Calculations on In3Ga2Sb5 (C2) with SevenNet-0+D3(BJ) (machine-learned potential) yield an isotropic shear modulus μ (Hill approximation) of 12.17 GPa, a Hill-averaged Young's modulus of 33.29 GPa, an isotropic Poisson ratio (VRH) of 0.367, an empirical Vickers hardness estimate of 1.838 GPa, a polycrystalline longitudinal sound velocity of 3.223 km/s and a transverse elastic wave velocity in the polycrystal of 1.475 km/s.